First-principles data

formula & space group & functional & m$_e$* (DOS) [m₀] & effective density of states at the conduction band edge at 300 K [cm^-3] & energy separation between the two lowest conduction bands [eV] & m$_h$* [m₀] & hole DOS effective mass [m₀] & effective valence band density of states (300 K) [cm^-3] \\
\hline
Ac1 As1 Ca1 H2 & Cmcm, No. 63 & r2SCAN meta-GGA & 0.57 & 1.1e+19 & 0.55 & 0.29 & 0.41 & 6.6e+18 \\
chalcopyrite-type LiPN$_2$ & - & r2SCAN meta-GGA & 0.45 & 7.6e+18 & 2.67 & 1.3 & 3.4 & 1.6e+20 \\